Calculated properties

When AlSiCN [P3m1] is calculated with HSE06 hybrid DFT, the calculated minimum direct band gap is 1.48 eV.
We ran r2SCAN+rVV10 on bilayer Nb3RhSe8 and found that its kn is 62.4 GPa/nm, its interfacial shear stiffness is 22.5 GPa/nm and its vertical distance between the layers' facing surface atoms is 2.72 Å.
When P63/mmc BN(0001) on P63/mmc MoSe2(0001), fit 2 is calculated with r2SCAN+rVV10, the ideal work of separation (W_sep) is 0.353 J m⁻², the shortest film–substrate distance is 3.47 Å and the interfacial dipole is -0.198 eV.
When a tetragonal CdZnTe₂(100) [zincblende (110)]/cubic GaP(110) stack is calculated with r2SCAN+rVV10 with HSE06 band edges, the valence-band edge of CdZnTe₂ above that of GaP is 0.145 eV and the conduction-band edge of CdZnTe₂ above that of GaP is -0.538 eV.
When Pn-3m Ag2O(100) on P-3m1 La2O3(0001) is calculated with r2SCAN+rVV10 with HSE06 band edges, the valence-band edge of Ag₂O above that of La₂O₃ is 0.247 eV and the conduction-band edge of Ag₂O above that of La₂O₃ is -4.00 eV.
When P6/mmm TaB2(10-11) on I41/amd Sn(101) is calculated with r2SCAN+rVV10, the ideal work of separation (W_sep) is 1.61 J m⁻², the shortest film–substrate distance is 2.41 Å and the Φ(TaB₂) − Φ(Sn) is 0.231 eV.
We ran HSE06 with spin–orbit coupling on Zn0.5Cd0.5Se/Hg0.5Cd0.5S0.625Se0.375 on InP(001) and found that its conduction-band edge of Hg₀.₅Cd₀.₅S₀.₆₂₅Se₀.₃₇₅ above that of Zn₀.₅Cd₀.₅Se is -0.831 eV, its valence-band edge of Zn₀.₅Cd₀.₅Se above that of Hg₀.₅Cd₀.₅S₀.₆₂₅Se₀.₃₇₅ is -0.0537 eV, its calculated bandgap of Zn₀.₅Cd₀.₅Se is 1.75 eV and its calculated bandgap of Hg₀.₅Cd₀.₅S₀.₆₂₅Se₀.₃₇₅ is 0.866 eV.
When cubic Ge(110) with an orthorhombic Pb₃O₄(100) overlayer is calculated with r2SCAN+rVV10, the ideal work of separation (W_sep) is 1.83 J m⁻², the shortest film–substrate distance is 1.77 Å and the interfacial dipole is 0.536 eV.